* titanium monoaluminide (TiAl) in P6̄m2, hexagonal: LAK density of electronic states g(E) within roughly 0.2 eV on either side of the Fermi level 1.121 states/eV per atom, average electron speed at the Fermi level 3.248 10⁵ m/s